{"compound": "P4mm BaTiO3(110) on P213 RuSi(110)", "method": "r²SCAN+rVV10 with HSE06 band edges", "valence band offset (BaTiO3 relative to RuSi) [eV]": -3.05, "conduction band offset (BaTiO3 relative to RuSi) [eV]": -0.464}
{"compound": "CsCl (110) [Pm-3m] on BaMgF4 (010) [Cmc2_1]", "method": "r²SCAN+rVV10", "work of separation per unit area [J/m2]": 0.619, "d_min (film–substrate) [Å]": 2.85, "interface dipole [eV]": -0.984}
{"compound": "film of ZrO2 (001) [P4_2/nmc] on CaMoO4 (001) [I4_1/a]", "method": "r²SCAN+rVV10 with HSE06 band edges", "valence band offset (ZrO2 relative to CaMoO4) [eV]": 0.115, "conduction band offset (ZrO2 relative to CaMoO4) [eV]": 0.987}
{"compound": "bilayer NaI(H2O)2", "method": "r²SCAN+rVV10", "remark": "this method failed a lab check: normal stiffness", "interfacial normal stiffness [GPa/nm]": 54.5}
{"compound": "Cr (110) on top of Nb2O5 (111) (B-type pentoxide type)", "method": "r²SCAN+rVV10 with HSE06 band edges", "Schottky barrier Φn [eV]": 0.376}
{"compound": "ZrN (100) [Fm-3m] on MoSi2 (001) [I4/mmm]", "method": "r²SCAN+rVV10", "work of separation per unit area [J/m2]": 2.97, "d_min (film–substrate) [Å]": 1.85, "work function of ZrN minus that of MoSi2 [eV]": -2.43}
{"compound": "Y3Ge5 (010) [Fdd2] on AlTi4N3 (0001) [P6_3/mmc]", "method": "r²SCAN+rVV10", "work of separation per unit area [J/m2]": 3.35, "d_min (film–substrate) [Å]": 2.51, "work function of Y3Ge5 minus that of AlTi4N3 [eV]": -1.03}
{"compound": "Al (100) [Fm-3m] on TeO3 (11-20) [R-3c], coincidence cell 2", "method": "r²SCAN+rVV10", "d_min (film–substrate) [Å]": 1.72, "interface dipole [eV]": -3.40}
{"compound": "AlTaO4 (001) [Pbcn] with a LaSe (100) [Fm-3m] overlayer", "method": "r²SCAN+rVV10 with HSE06 band edges", "remark": "this method failed a lab check: a barrier's change between two metals on one substrate", "Schottky barrier Φn [eV]": 0.247, "Schottky barrier Φp [eV]": 4.74}
{"compound": "Ti4O5 (100) [I4/m] on Ba3In2O6 (001) [I4/mmm]", "method": "r²SCAN+rVV10", "remark": "this method failed a lab check: work of separation", "work of separation per unit area [J/m2]": 1.62}
{"compound": "KMgF3 (100) [Pm-3m] with a BaMoO3 (100) [Pm-3m] overlayer", "method": "r²SCAN+rVV10 with HSE06 band edges", "remark": "this method failed a lab check: a barrier's change between two metals on one substrate", "Schottky barrier Φn [eV]": 2.49, "Schottky barrier Φp [eV]": 7.31}
{"compound": "GaAs (110) [F-43m] on SrTa2O6 (100) [Pnma]", "method": "r²SCAN+rVV10", "work of separation per unit area [J/m2]": 0.935, "d_min (film–substrate) [Å]": 2.03, "interface dipole [eV]": 1.67}